| Compound | Space group | Case | Method | Remark | Result |
|---|---|---|---|---|---|
| Cu3Sn | P63/mmc, no. 194 | tin-site hafnium (Hf_Sn), sublattice concentration 1/6 | r²SCAN | - | mean density of states in a window of roughly ±0.4 eV centred on E_F 0.295 states/eV per atom |
| Ta4Ti3C7 | R3m, no. 160 | - | vdW-DF2 | - | mean density of states in a window of roughly ±0.4 eV centred on E_F 0.301 states/eV per atom |
| La2MnPt4Si3 | P-4m2, no. 115 | - | GGA-PBEsol | not the ground state | mean density of states in a window of roughly ±0.4 eV centred on E_F 0.657 states/eV per atom; degree of spin polarisation around E_F -5.95 %; maximum atom-resolved spin moment 3.430 μB |
| Ni2In3 | P-3m1, no. 164 | indium-site copper (Cu_In) (11-fold site), sublattice concentration 1/18 | HSE | doubtful: the average over energy may be far from the value at the Fermi level itself, and can even change the other way | mean density of states in a window of roughly ±0.4 eV centred on E_F 0.279 states/eV per atom |
| Zr3Nb2Ge3 | P63/mcm | In substituting for Ge, 1 in 12 | r²SCAN | - | mean density of states in a window of roughly ±0.4 eV centred on E_F 0.534 states/eV per atom |
| Zr2NbPt9 | P4/mmm | Zn substituting for Pt (site 2 of 4), 1 in 18 | r²SCAN | doubtful: the average over energy may be far from the value at the Fermi level itself, and can even change the other way | mean density of states in a window of roughly ±0.4 eV centred on E_F 0.759 states/eV per atom |
| Cr3Si-type Nb3Sb | - | neutral antimony on the niobium site (Sb_Nb), supercell of 32 atoms | optB88-vdW | doubtful: the average over energy may be far from the value at the Fermi level itself, and can even change the other way | mean density of states in a window of roughly ±0.4 eV centred on E_F 0.656 states/eV per atom |
| CaY2HfP4 | P2/m, no. 10 | neutral hafnium on the yttrium site (Hf_Y) (site 1 of 2), supercell of 32 atoms | r²SCAN+SOC | - | mean density of states in a window of roughly ±0.4 eV centred on E_F 0.132 states/eV per atom |
| YScCu | P31m, no. 157 | - | BEEF-vdW | - | mean density of states in a window of roughly ±0.4 eV centred on E_F 0.897 states/eV per atom |
| Nb2WSe2Te4 | P3m1, no. 156 | neutral selenium vacancy defect (Vac_Se) (site 2 of 2), supercell of 36 atoms | HSE | - | mean density of states in a window of roughly ±0.4 eV centred on E_F 0.511 states/eV per atom |
| WTi2IrO8 | Cmm2, no. 35 | - | r²SCAN | - | mean density of states in a window of roughly ±0.4 eV centred on E_F 0.211 states/eV per atom |
| CoFe3PtNi3 | Cm, no. 8 | - | GGA-PBEsol | - | mean density of states in a window of roughly ±0.4 eV centred on E_F 1.029 states/eV per atom; degree of spin polarisation around E_F -46.95 %; maximum atom-resolved spin moment 2.707 μB |